Computed values

Task: estimate the HSE06 result for Sn2Cu (C2/c).
Answer: density of electronic states g(E) within roughly 0.2 eV on either side of the Fermi level 0.351 states/eV per atom

Q: What does N12 give for In4SnS3 (I4/mmm) (using the In4GeS3 cell parameters)?
A: The density of electronic states g(E) within roughly 0.2 eV on either side of the Fermi level is 0.254 states/eV per atom.